## La<sub>6</sub>FeBr<sub>10</sub> (P4<sub>1</sub>)
r2SCAN+rVV10 results
E<sub>hull</sub>: 0.0 meV per atom
cohesive energy of the solid: 4.51 eV/atom
density ρ: 5.49 g/cm³

## Nb<sub>2</sub>MoMn (Fm-3m)
DFT (r2SCAN) results
real part of the relative permittivity at 633 nm: 8.5
imaginary permittivity ε″ at 633 nm: 28

## Ca<sub>2</sub>Pt<sub>3</sub>CuSn<sub>4</sub> (P-4m2)
DFT (r2SCAN) results
computed band gap: 0.00 eV

## Zr3TiBi4 (Pmmn)
r2SCAN+rVV10 results
Ti-site V<sub>zz</sub>: 0.55 ×10²¹ V/m²
EFG asymmetry parameter η at the Ti site: 0.25
Ti quadrupolar coupling constant C<sub>Q</sub> (absolute value): 3.27 MHz
maximum titanium nuclear quadrupole resonance (NQR) frequency: 0.696 MHz

## Cu<sub>4</sub>CoGe<sub>2</sub>S<sub>7</sub> (C2)
DFT (r2SCAN) results
m*<sub>h</sub> (26° off [101]): 0.43 mₑ
b-axis hole effective mass: 1.1 mₑ
m*<sub>h</sub> (6° off [10−1]): 6.9 mₑ

## PbCuF<sub>4</sub> (I4/mcm)
DFT (r2SCAN) results
in-plane (ab) hole effective mass: 2.2 mₑ
c-axis hole mass m<sub>h</sub>,c: 2.6 mₑ

## Sc<sub>4</sub>CoRu (P4/mmm)
DFT (r2SCAN) results
mean atomic volume: 19.6 Å³ per atom

## Ca2PdAg3 (Cm)
DFT (r2SCAN) results
real part of the relative permittivity at 633 nm: -11
imaginary permittivity ε″ at 633 nm: 14

## MoSeS (P-3m1)
r2SCAN+rVV10 results
B/G ratio: 1.46
longitudinal wave speed c<sub>L</sub>: 4.17 km/s
speed of sound (transverse waves): 2.49 km/s
Debye sound velocity v<sub>D</sub>: 2.76 km/s
θ<sub>D</sub>: 306 K
minimum phonon thermal conductivity: 0.71 W m⁻¹ K⁻¹

## YAgGa (P-62m)
DFT (r2SCAN) results
Y-site V<sub>zz</sub>: -3.92 ×10²¹ V/m²
EFG asymmetry parameter η at the Y site: 0.75
Ag-site V<sub>zz</sub>: 2.17 ×10²¹ V/m²
EFG asymmetry parameter η at the Ag site: 0.56

## LaYCo<sub>2</sub>Ge<sub>2</sub>C (Cm)
DFT (r2SCAN) results
ω<sub>p</sub>: 2.34 eV
root mean square (RMS) electron velocity on the Fermi surface: 2.78 ×10⁵ m/s
ρλ: 27.4 ×10⁻¹⁶ Ω m²
min. plasma freq.: 1.86 eV
max. plasma freq.: 2.61 eV
resistivity scaling figure of merit ρλ for the best axis: 22.5 ×10⁻¹⁶ Ω m²

## CaPd<sub>6</sub>Au<sub>5</sub> (Immm)
DFT (r2SCAN) results
Ca-3d N(E<sub>F</sub>) per eV per Ca atom: 0.10
Pd-4d N(E<sub>F</sub>) per eV per Pd atom: 0.29
Au-5d N(E<sub>F</sub>) per eV per Au atom: 0.13